We ran r²SCAN on r²SCAN+rVV10 geometries on a surface As atom (bonded to H and 3 In; 0.4 Å below the adsorbate-free surface's top heavy atom) beside the adsorbed product of the step MeOH → OMe* + H* (MeOH dissociates at a bond to H) on bare InAs (110) substrate (adsorbed at a surface density of 0.64 × 10¹⁴ per cm²) (remark: the product may have lower forms) and found that its As Bader charge (ground state) is -0.35 e and its atoms-in-molecules (AIM) charge on As with the core vacancy present and its charge counted is -0.40 e.